Simulation summary

K$_{2}$O$_{3}$Pb$_{2}$ (No. 199); HSE06 hybrid DFT; calculated bandgap energy: 2.34 eV
MgN$_{2}$Zr (No. 156), (11$\bar{2}$0) surface; r2SCAN meta-GGA; surface energy σ: 1.94 J/m²
Li$_{2}$O$_{3}$Si (No. 36); G0W0 with the Bethe-Salpeter equation (from r²SCAN) (remark: estimated for the indirect exciton, with the direct one at 8.12 eV); calculated G0W0+BSE optical gap: 7.76 eV
Ga$_{2}$O$_{11}$Si$_{4}$ (No. 2); r²SCAN+rVV10; formation energy: -2.71 eV atom⁻¹
OTi$_{2}$Zr (No. 65), (010) surface; r2SCAN meta-GGA; surface energy σ: 2.36 J/m²
Sb$_{3}$Sr (No. 12); r²SCAN, with independent particles; optical constant k of the film at 365 nm: 2.84; film refractive index at 365 nm: 2.51
MnFe4Si3 (Amm2); r2SCAN meta-GGA; V/N: 11.6 A^3/atom
Ho$_{5}$Sb$_{2}$Tl$_{2}$ (No. 64), (401) surface; DFT (PBEsol); surface energy σ: 1.11 J/m²
Li$_{2}$S$_{3}$Zr (No. 12); r²SCAN+D4; theoretical density: 3.13 g/cm3; ΔE vs. competing phases: -49 meV per atom
BaCoFO$_{4}$P (No. 19); r²SCAN+U; calculated smallest direct band-gap energy E$_{g}$,dir: 3.66 eV; calculated band gap including spin-orbit coupling: 3.66 eV
S$_{2}$Te$_{4}$Zr$_{3}$ (No. 156); r²SCAN+rVV10; phonon mean free path at 50% cumulative lattice thermal conductivity at 300 K (BTE, r2SCAN): 44.1 nm; four-phonon (4ph) share of scattering among the phonons responsible for heat transport at 300 K from the Peierls–Boltzmann equation in r2SCAN: 5.0 %
Hf$_{3}$Ru$_{4}$Ta (No. 123); r2SCAN meta-GGA; ω$_{p}$,mid/ω$_{p}$,max (principal values): 1; integrated solar absorptance A$_{sol}$ of an optically flat surface: 46 %; luminous transmittance in daylight (200 nm film): 0.00 %; plasmonic FOM (−Re ε/Im ε) at 555 nm: 0.00; reflectance at 555 nm: 49 %; 555 nm reflectivity contrast between light polarizations: 2 points
N$_{6}$W$_{5}$ (No. 193), (11$\bar{2}$3) surface; r2SCAN meta-GGA; surface energy σ: 2.12 J/m²
AgCd$_{2}$GaTe$_{4}$ (No. 121); HSE06 hybrid DFT; calculated smallest direct band-gap energy E$_{g}$,dir: 1.41 eV
BaGe$_{7}$N$_{10}$ (No. 7); a photodiode's simulation (drift-diffusion, with HSE06's gap and AMSET on r²SCAN's bands) (remark: for evenly absorbed light, since the calculation absorbs none); photodiode f$_{3dB}$: 0.07 GHz; saturation current density J$_{sat}$: 23.9 A/cm²
Nb4V2Si5 (Ibam), (001) surface; r2SCAN meta-GGA; work function φ: 3.85 eV